Calculated properties

According to r2SCAN+SOC, the (001) surface of ScGe2 in Cmcm (9.4 Å film) (remark: doubtful: it includes the strain energy of another functional's geometry) has a surface energy of 1.19 J/m².
According to SevenNet-0+D3(BJ) (machine-learned potential), neutral V_{O} (next to 1 Pb and 1 Ti) in Ba₃Ti₂PbO₉ in No. 164 (30-atom cell, μ_i = μ_i(pure element)) has a formation energy of 1.67 eV.
According to r2SCAN, the BaMnP (100) surface in No. 129 (5.7 Å thick layer) has a magnetic moment of 0.66 μB per atom.
According to LDA, a (100)-cut slab of manganese aluminum (approximately 8 Å thick, indexed in the unit cell of the ordered structure) has a density of states within about 0.2 eV of the Fermi level of 0.894 states/eV per atom, a spin polarisation near the Fermi level of -32.96 % and a largest spin moment on one atom of 2.470 μB.
According to r2SCAN+rVV10, the yttrium tantalate (100) surface in No. 31 (3.5 Å thick layer) has an electron affinity of 2.06 eV.
At the LDA level, the Ag₂Cu₇ (001) surface in No. 139 (15.2 Å thick layer) (remark: doubtful: it includes the strain energy of another functional's geometry) shows a surface energy of 1.24 J/m².
At the PBEsol level, S_{P} in MgNiP in No. 194 (substituted fraction x = 1/8) shows a density of states within about 0.4 eV of the Fermi level of 0.442 states/eV per atom.
At the r2SCAN level, In substituting for As in CdAs2 in I4122 (1 in 16) shows a substitution energy of 1.67 eV.
At the r2SCAN+D3(BJ) level, Br_{S} in MoSTe in No. 62 (substituted fraction x = 1/8) shows a substitution energy of 1.59 eV.
At the PBEsol level, the hcp barium (0001) surface in No. 194 (14.2 Å thick layer) shows a work function of 2.40 eV. Measurements on Ba (bcc, Im-3m) find a work function of 2.52 eV.
According to PBEsol, LaIrSbO in P4/nmm has a density of states within about 0.4 eV of the Fermi level of 0.349 states/eV per atom.
At the PBEsol level, a sheet of PuCl3 shows a largest spin moment on one atom of 4.639 μB.